Calculated properties

crystal; case; method; remark; GSFE (enthalpy) w.r.t. AbA BcB stacking [meV per unit cell]; interlayer gap Δz between the interfacial atomic planes [Å]
bilayer WSSe at the midpoint between AbA/BcB and AbA/CaC stacking (bottom layer S-W-Se, top layer Se-W-S, read upward); out-of-plane pressure of 4 GPa, stacking labeled bottom to top, anions in uppercase; optB86b-vdW; "not checked against measurements; sensitive to the choice of valence shells"; 37.21; 3.000